Simulation summary

At the r2SCAN level, the (0001) surface of LaAl2Si2 [P-3m1] shows a work function Φ of 4.31 eV.
According to r2SCAN, the (11-22) face of Mn$_{3}$Fe$_{2}$Ge$_{3}$ [P6$_{3}$/mcm] has a work function Φ of 4.34 eV.
According to r2SCAN, the (114) face of Zr$_{3}$ZnGa$_{3}$ [Cmcm] has a work function Φ of 4.25 eV.
According to r2SCAN, the (112) face of RuBe$_{3}$ [I4/mmm] has a work function Φ of 4.92 eV.
At the PBEsol level, the (001) face of TaNb$_{2}$O$_{6}$ [P4$_{2}$/mnm] shows a work function Φ of 3.32 eV.
According to r2SCAN, the (310) surface of MnAuSn [F-43m] has a work function Φ of 4.42 eV.
According to r2SCAN, the (010) surface of V3GaC [Cmcm] has a work function Φ of 4.62 eV.
According to r²SCAN+rVV10, the (102) surface of TlAs [P4/nmm] has a work function Φ of 4.52 eV.